First-principles data

Si-C bond-breaking step in wet etching of low-k SiCOH (modeled by the SiF₃-CH₃ cluster) by HF in water, microsolvated by 4 extra waters, 1 mol/L etchant, associative route by ωB97M-V/C-PCM//B3LYP-D4 (remark: this method missed its lab check; the change with temperature is unreliable) → decadic logarithm of the Eyring–Polanyi rate per bond in s⁻¹ at 80 °C with etchant at 1 mol dm⁻³ -10.9